Simulation summary

## trigonal Ag₂BiSe₂ (silver bismuth selenide) [P3̄m1]
r2SCAN results
mass density: 7.91 g/cm³
energy relative to the most stable decomposition products: 159 meV/atom
atomisation energy per atom: 2.71 eV per atom
N(E_F): 0.35 per eV per atom

## Cs2IrH5 [Fmm2]
r2SCAN results
mass density: 4.20 g/cm³
atomisation energy per atom: 2.81 eV per atom

## monoclinic MoOF₂ [Cc]
r²SCAN+U results
mass density: 4.70 g/cm³
energy relative to the most stable decomposition products: 41 meV/atom

## Ti6ZnGe [P-6m2]
r2SCAN results
mass density: 5.53 g/cm³
energy relative to the most stable decomposition products: 30 meV/atom
atomisation energy per atom: 4.47 eV per atom
N(E_F): 0.45 per eV per atom

## tetragonal CaMg₂Al₂N₄ (calcium magnesium aluminum nitride) [P4/m]
PBE results
mass density: 3.02 g/cm³
energy relative to the most stable decomposition products: -3 meV/atom
atomisation energy per atom: 4.71 eV per atom

## hexagonal RbCoBr₃ (rubidium cobalt bromide) [P6₃/mmc]
r2SCAN results
mass density: 4.28 g/cm³
energy relative to the most stable decomposition products: 9 meV/atom
atomisation energy per atom: 3.10 eV per atom

## orthorhombic CsCuF₅ (cesium copper fluoride) [Immm]
r2SCAN results
mass density: 4.27 g/cm³
atomisation energy per atom: 3.18 eV per atom

## monoclinic CuRb₂SbSe₄ [P2₁/m]
r2SCAN results
mass density: 4.01 g/cm³
energy relative to the most stable decomposition products: 63 meV/atom
atomisation energy per atom: 2.97 eV per atom

## monoclinic Na₂RuTaO₆ (sodium ruthenium tantalum oxide) [P2₁/c]
r2SCAN results
mass density: 6.29 g/cm³
energy relative to the most stable decomposition products: 20 meV/atom
atomisation energy per atom: 5.48 eV per atom

## tetragonal Sr₂FeRuO₆ (strontium iron ruthenium oxide) [P4/mbm]
r2SCAN results
mass density: 5.99 g/cm³
energy relative to the most stable decomposition products: 26 meV/atom
atomisation energy per atom: 5.36 eV per atom
N(E_F): 0.16 per eV per atom

## NbGdBa₂O₆ double perovskite [I4/m]
r2SCAN results
mass density: 6.71 g/cm³
energy relative to the most stable decomposition products: -56 meV/atom
atomisation energy per atom: 6.50 eV per atom

## orthorhombic ScTiPt intermetallic [Pnma]
r2SCAN results
mass density: 8.58 g/cm³
energy relative to the most stable decomposition products: -25 meV/atom
atomisation energy per atom: 5.77 eV per atom
N(E_F): 0.62 per eV per atom

## monoclinic P₂IBrCl₆ [Cm]
r²SCAN+D4 results
mass density: 2.39 g/cm³
energy relative to the most stable decomposition products: 78 meV/atom

## hexagonal V₂BAs [P6₃/mmc]
PBE results
mass density: 6.29 g/cm³
atomisation energy per atom: 5.51 eV per atom
N(E_F): 0.40 per eV per atom

## hexagonal Sc₃Ir₂Ga₃ intermetallic [P6̄m2]
PBE results
mass density: 8.37 g/cm³
energy relative to the most stable decomposition products: -5 meV/atom
atomisation energy per atom: 5.16 eV per atom
N(E_F): 0.24 per eV per atom

## cubic LiSr₂NiH₆ (lithium strontium nickel hydride) [Fm3̄m]
r2SCAN results
mass density: 3.88 g/cm³
energy relative to the most stable decomposition products: 36 meV/atom
atomisation energy per atom: 2.89 eV per atom
N(E_F): 0.16 per eV per atom

## rhombohedral Sr₃Ho₄O₉ (strontium holmium oxide) [R3]
r2SCAN results
mass density: 6.97 g/cm³
energy relative to the most stable decomposition products: 59 meV/atom

## rhombohedral Zn₃FeInO₆ (zinc iron indium oxide) [R3m]
r²SCAN+U results
mass density: 5.88 g/cm³
energy relative to the most stable decomposition products: 10 meV/atom

## hexagonal LiN₂ (lithium nitride) [P6₃/mmc]
r2SCAN results
mass density: 2.06 g/cm³
energy relative to the most stable decomposition products: -21 meV/atom
atomisation energy per atom: 4.00 eV per atom
N(E_F): 0.35 per eV per atom

## monoclinic Sm₂CoCrO₆ (samarium cobalt chromium oxide) [P2₁/c]
r2SCAN results
mass density: 7.69 g/cm³
energy relative to the most stable decomposition products: 2 meV/atom

## Ni4CoFe4S8 [F-43m]
PBE results
mass density: 5.36 g/cm³
atomisation energy per atom: 4.44 eV per atom
N(E_F): 0.50 per eV per atom
experiment: Ni4CoFe4S8 (pentlandite, Fm-3m): density = 4.8 g/cm³

## monoclinic SrNi₂B₂ (strontium nickel boride) [C2/c]
r2SCAN results
mass density: 5.74 g/cm³
energy relative to the most stable decomposition products: 103 meV/atom
atomisation energy per atom: 4.99 eV per atom
N(E_F): 0.21 per eV per atom

## cubic Ag₂HgBr₄ (silver mercury bromide) [Fd3̄m]
r²SCAN+rVV10 results
mass density: 6.18 g/cm³
energy relative to the most stable decomposition products: 25 meV/atom
atomisation energy per atom: 2.31 eV per atom

## tetragonal InBi intermetallic [P4/nmm]
PBE results
mass density: 8.60 g/cm³
energy relative to the most stable decomposition products: -4 meV/atom
atomisation energy per atom: 2.42 eV per atom
N(E_F): 0.255 per eV per atom